First-principles data

[r2SCAN+U and HSE06] Mn1 O5 Se2 [C2/c, no. 15]: max. polar LO freq. = 912 cm-1